Calculated properties

Task: estimate the r²SCAN result for V2Cd2C [P-3m1].
Answer: volumetric mass density 7.71 g/cm³, formation energy ΔEcp relative to the most competing phases 43 meV per atom, cohesive energy 4.10 eV per atom and density of states at the Fermi energy 0.53 per eV per atom

Q: What does r²SCAN give for monoclinic HfLa2O6Ru [P21/c, no. 14]?
A: The volumetric mass density is 8.18 g/cm³, the formation energy ΔEcp relative to the most competing phases is 138 meV per atom and the cohesive energy is 6.86 eV per atom.

Task: estimate the r2SCAN+rVV10 result for trigonal PtS4Sn [P-3m1, no. 164].
Answer: volumetric mass density 5.84 g/cm³, formation energy ΔEcp relative to the most competing phases 33 meV per atom and cohesive energy 4.09 eV per atom

Task: estimate the r²SCAN result for cubic C3Nb3Sc [I4132, no. 214].
Answer: volumetric mass density 6.56 g/cm³, formation energy ΔEcp relative to the most competing phases 38 meV per atom, cohesive energy 7.29 eV per atom and density of states at the Fermi energy 0.30 per eV per atom

Task: estimate the r2SCAN+D4 result for triclinic AsO11SeUV [P-1, no. 2].
Answer: volumetric mass density 4.27 g/cm³

Task: estimate the r²SCAN result for rhombohedral Ge3Ni2Zn [R3m, no. 160].
Answer: volumetric mass density 7.48 g/cm³, formation energy ΔEcp relative to the most competing phases 28 meV per atom, cohesive energy 3.90 eV per atom and density of states at the Fermi energy 0.33 per eV per atom

Q: What does r²SCAN give for tetragonal GeHgNa2S4 [I-4, no. 82]?
A: The volumetric mass density is 3.70 g/cm³, the formation energy ΔEcp relative to the most competing phases is 22 meV per atom and the cohesive energy is 3.08 eV per atom.

Q: What does r2SCAN+rVV10 give for orthorhombic PdRuSbTe3 [Pca21, no. 29]?
A: The volumetric mass density is 8.63 g/cm³, the formation energy ΔEcp relative to the most competing phases is 15 meV per atom, the cohesive energy is 3.96 eV per atom and the density of states at the Fermi energy is 0.44 per eV per atom.

Q: What does GGA-PBEsol give for cubic PdSn2 [Fm-3m, no. 225]?
A: The volumetric mass density is 8.53 g/cm³, the formation energy ΔEcp relative to the most competing phases is 13 meV per atom and the density of states at the Fermi energy is 0.38 per eV per atom.

Task: estimate the r²SCAN result for monoclinic C6Mo2Sb2Ti7 [C2/m, no. 12].
Answer: volumetric mass density 6.14 g/cm³, formation energy ΔEcp relative to the most competing phases 44 meV per atom, cohesive energy 6.30 eV per atom and density of states at the Fermi energy 0.48 per eV per atom

Task: estimate the r²SCAN result for tetragonal Cd2CuS4Zn [I-42m, no. 121].
Answer: volumetric mass density 4.60 g/cm³, formation energy ΔEcp relative to the most competing phases 83 meV per atom and cohesive energy 3.06 eV per atom

Q: What does r²SCAN give for orthorhombic C4Ca2Hf3O2Zr [Pmma, no. 51]?
A: The volumetric mass density is 8.37 g/cm³, the formation energy ΔEcp relative to the most competing phases is 94 meV per atom, the cohesive energy is 7.11 eV per atom and the density of states at the Fermi energy is 0.10 per eV per atom.